{"compound": "Cl at the Σ9 (114)[1-10] symmetric tilt grain boundary in bcc Mo", "system": "interstitial, 4.75 solute atoms per nm²", "method": "r2SCAN + Landauer transport", "remark": "this method missed its lab check on pure metals' clean boundaries; the solute changed the boundary's structure", "impurity-induced excess boundary resistance (resistance × area) [fΩ m²]": 0.251, "areal resistance [fΩ m²]": 1.14, "mean probability of electron backscattering at the interface [%]": 58.4, "Landauer conductance per unit area [×10¹⁵ S/m²]": 0.5115}
{"compound": "Σ5 (310)[001] symmetric tilt GB in CsCl-type RuAl with Co on Ru sites", "system": "areal solute density 1.18 atoms/nm²", "method": "r2SCAN + Landauer transport", "remark": "this method missed its lab check on pure metals' clean boundaries; what a magnetic solute adds depends strongly on the functional; may not be converged", "impurity-induced excess boundary resistance (resistance × area) [fΩ m²]": -0.21, "areal resistance [fΩ m²]": 2.19, "mean probability of electron backscattering at the interface [%]": 74.1, "Landauer conductance per unit area [×10¹⁵ S/m²]": 0.3388}
{"compound": "Σ9(221)[1-10] STGB in CsCl-type NiAl with Si substituted for Ni", "system": "areal solute density 4.06 atoms/nm²", "method": "LAK + Landauer transport", "remark": "the same calculation in r2SCAN missed its lab check on pure metals' clean boundaries; a lower structure may exist; may not be converged", "impurity-induced excess boundary resistance (resistance × area) [fΩ m²]": -0.030, "areal resistance [fΩ m²]": 1.15, "mean probability of electron backscattering at the interface [%]": 54.9, "Landauer conductance per unit area [×10¹⁵ S/m²]": 0.4772}
{"compound": "Mo at the Σ5 (210)[001] symmetric tilt grain boundary of Rh (fcc)", "system": "solute in place of Rh, solute density per area 3.1 nm⁻²", "method": "r2SCAN + Landauer transport", "remark": "this method missed its lab check on pure metals' clean boundaries; may not be converged", "impurity-induced excess boundary resistance (resistance × area) [fΩ m²]": 0.134, "areal resistance [fΩ m²]": 0.443, "mean probability of electron backscattering at the interface [%]": 51.1, "Landauer conductance per unit area [×10¹⁵ S/m²]": 1.152}
{"compound": "H impurity in a Σ3 [1-10](112) symmetric tilt boundary of FCC Cu", "system": "interstitial solute, areal density 6.39 nm⁻²", "method": "PBEsol + Landauer transport", "remark": "the same calculation in r2SCAN missed its lab check on pure metals' clean boundaries; the solute changed the boundary's structure; may not be converged", "impurity-induced excess boundary resistance (resistance × area) [fΩ m²]": 0.158, "areal resistance [fΩ m²]": 0.262, "mean probability of electron backscattering at the interface [%]": 22.8, "Landauer conductance per unit area [×10¹⁵ S/m²]": 0.8714}
{"compound": "interstitial-site C at the 86° asymmetric boundary joining (8 -9 1 5) and (4 -3 -1 -15) grain surfaces in Ru (hcp)", "system": "site 1 of 84, sorted from most to least stable with an ML potential, 0.97 solute atoms nm⁻²", "method": "PBEsol + Landauer transport", "remark": "the same calculation in r2SCAN missed its lab check on pure metals' clean boundaries", "impurity-induced excess boundary resistance (resistance × area) [fΩ m²]": 0.009, "areal resistance [fΩ m²]": 0.825, "R̄ (incident from (8 -9 1 5) grain) [%]": 54.4, "R̄ (incident from (4 -3 -1 -15) grain) [%]": 60.3, "Landauer conductance per unit area [×10¹⁵ S/m²]": 0.6957}
{"compound": "MnP-type NiSi (011) twin boundary with Cl in place of Si", "system": "areal solute density 3.01 atoms/nm²", "method": "PBEsol + Landauer transport", "remark": "the same calculation in r2SCAN missed its lab check on pure metals' clean boundaries; may not be converged", "impurity-induced excess boundary resistance (resistance × area) [fΩ m²]": 0.25, "areal resistance [fΩ m²]": 2.03, "mean probability of electron backscattering at the interface [%]": 53.7, "Landauer conductance per unit area [×10¹⁵ S/m²]": 0.2640}
{"compound": "Cl at the Σ7(321)[-111] symmetric tilt GB in fcc Ir", "system": "solute in place of Ir, solute density per area 3.62 nm⁻²", "method": "LAK + Landauer transport", "remark": "the same calculation in r2SCAN missed its lab check on pure metals' clean boundaries; the solute changed the boundary's structure; may not be converged", "impurity-induced excess boundary resistance (resistance × area) [fΩ m²]": -0.018, "areal resistance [fΩ m²]": 0.799, "mean probability of electron backscattering at the interface [%]": 61.2, "Landauer conductance per unit area [×10¹⁵ S/m²]": 0.7663}
{"compound": "S_Si substitution at the Σ11 (113)[1-10] STGB in CaF2-type CoSi2", "system": "areal solute density 1.07 atoms/nm²", "method": "r2SCAN + Landauer transport", "remark": "this method missed its lab check on pure metals' clean boundaries; may not be converged", "impurity-induced excess boundary resistance (resistance × area) [fΩ m²]": 0.36, "areal resistance [fΩ m²]": 2.34, "mean probability of electron backscattering at the interface [%]": 65.2, "Landauer conductance per unit area [×10¹⁵ S/m²]": 0.2786}
{"compound": "Ni on the Al site at the Σ5 (210)[001] symmetric tilt grain boundary of L1_2 Al3Sc", "system": "areal solute density 0.89 atoms/nm²", "method": "LAK + Landauer transport", "remark": "the same calculation in r2SCAN missed its lab check on pure metals' clean boundaries; may not be converged", "impurity-induced excess boundary resistance (resistance × area) [fΩ m²]": 0.44, "areal resistance [fΩ m²]": 2.01, "mean probability of electron backscattering at the interface [%]": 53.5, "Landauer conductance per unit area [×10¹⁵ S/m²]": 0.2669}
{"compound": "Sn occupying Ti sites at the (011) twin plane in C54 TiSi2", "system": "3.53 solute atoms per square nanometre, a-axis shortest, c-axis longest", "method": "PBEsol + Landauer transport", "remark": "the same calculation in r2SCAN missed its lab check on pure metals' clean boundaries; may not be converged", "impurity-induced excess boundary resistance (resistance × area) [fΩ m²]": 1.26, "areal resistance [fΩ m²]": 2.04, "mean probability of electron backscattering at the interface [%]": 55.5, "Landauer conductance per unit area [×10¹⁵ S/m²]": 0.2717}